Computed values

compound, method, electron polaron level depth from the polaron equations [eV], maximum atomic displacement around the self-trapped electron [Å], rms localisation radius of the self-trapped electron state [Å], self-trapping energy of the electron polaron obtained by solving the polaron equations [eV], hole polaron level above the valence band maximum (polaron equations) [eV], largest single-atom displacement induced by the self-trapped hole (STH) [Å]
hexagonal La2O3, GGA-PBEsol, 1.03, 0.08, 3.2, 0.34, 1.22, 0.09